Compound	Space group	System	Method	Remark	Result
Ag2CdSn	P3m1	-	MACE-MPA-0 (machine-learned potential)	-	volume per atom 21.5 Å3/atom
Ca2AsCl	P3m1	-	GLLB-SC	doubtful	direction-averaged hole mass mh (harmonic mean) 1.024 m0
cubic Al₄AsP₃	P4̄3m	biaxial ε∥ = +0.75%, (111) plane	PBE	-	lowest q = 0 optical phonon frequency ν_opt (minus sign if imaginary) 122.3 1/cm
MgZnTe2	P-4m2	+3% biaxial strain in the (001) plane	PET-MAD-S 1.6 (machine-learned potential)	-	strain energy Es 7.698 meV per atom; average in-plane stress (tensile positive) 1.298 GPa
monoclinic ScGaS₂Se	P2/m	-	PBEsol	-	lowest q = 0 optical phonon frequency ν_opt (minus sign if imaginary) 54.93 1/cm
RuNiSi2	Pmc21	-	PET-OMat-S (machine-learned potential)	-	volume per atom 12.9 Å3/atom
trigonal InGaAl₂Sb₄	P3m1	P3m1 ordering, 30% unlike pairs	PBEsol+D3(BJ)	doubtful: it includes the strain energy of another functional's geometry	ΔEf -0.01 eV/atom
hexagonal Al₂NP	P6̄m2	-	HSE06	-	calculated band-gap energy 1.28 eV
trigonal Cd₂Zn₂S₃Se	P3m1	-	MACE-MPA-0 (machine-learned potential)	-	lowest q = 0 optical phonon frequency ν_opt (minus sign if imaginary) 18.40 1/cm
cubic Zr₄CN₃	Pm3̄m	biaxial ε∥ = +2.4%, (001) plane	r²SCAN+D3(BJ)-ATM+SOC	-	electronic density of states near the Fermi level (within about 0.2 eV) 0.288 states/eV per atom
rhombohedral CuZnSe₂	R3m	biaxial ε∥ = -1%, (0001) plane	r2SCAN	-	volume per atom 21.2 Å3/atom
monoclinic SnGe₃Si₂N₈	Pm	biaxial ε∥ = +1.5%, (001) plane	LDA	-	volume per atom 12.2 Å3/atom